Computed values

BLYP run on CoGeSTe (Cm), keeping the SnGeSTe lattice finished: magnetic moment per atom = 0.2 μB/atom
PBEsol run on CsRbGeCl4 (I4mm), +2% uniaxial deformation along [110], cell otherwise fixed finished: lowest zone-center optical phonon frequency (negative if imaginary) = -53.85 cm^-1
BLYP run on As2O3 (arsenious oxide) (P31c), pressurized to 2.5 GPa finished: theoretical lowest direct bandgap = 2.771 eV [experimental value: As2O3 (monoclinic, P21/c) at ambient pressure: band gap = 4.0 eV]
r²SCAN run on Ag4Pb2S2Te3Se (P1) finished: lowest zone-center optical phonon frequency (negative if imaginary) = 19.74 cm^-1
PET-MAD-S 1.6 (machine-learned potential) run on titanium cobalt silicide (TiCoSi) (P-62m), +2.4% [11-20] uniaxial strain finished: cell volume per atom = 13 Å³ per atom
HSE06 run on YPdCd4 (F-43m) finished: N(E) within ~0.2 eV of E_F = 0.575 states/eV per atom
SevenNet-l3i5 (machine-learned potential) run on YMo2Si2C (P4/mmm) finished: heat of formation = -0.5 eV per atom
PET-OMAD-S (machine-learned potential) run on Be2Zn2SeS3 (C2) (remark: without LO-TO splitting) finished: ω_max(Γ) = 555 cm^-1
PBEsol run on Rh2PdAl intermetallic (P4/mmm), keeping the Rh2CuAl lattice finished: lowest zone-center optical phonon frequency (negative if imaginary) = 47.22 cm^-1
PBEsol run on vanadium niobium carbide (VNbC2) (I41/amd) finished: B_0 = 317 GPa
optB88-vdW run on CaCu2SiS4 (I-42m) (remark: doubtful: it includes the strain energy of another functional's geometry) finished: heat of formation = -1.0 eV per atom
HSE06 run on Mo3Al2Cu3 intermetallic (P-4m2) finished: cell volume per atom = 14 Å³ per atom
HISS run on VO2F (vanadium dioxide fluoride) (Imma), keeping the TaO2F lattice finished: theoretical lowest direct bandgap = 1.458 eV
LDA run on anti-CdI2-type dititanium monoxide (remark: without LO-TO splitting) finished: ω_max(Γ) = 529 cm^-1
LDA+SOC run on WZnAl2 intermetallic (I-4m2), pressurized to 15 GPa finished: lowest zone-center optical phonon frequency (negative if imaginary) = 156.0 cm^-1
PBEsol run on K2NiF4-type calcium orthosilicate, +1.6% [110] uniaxial strain (remark: without LO-TO splitting) finished: ω_max(Γ) = 715 cm^-1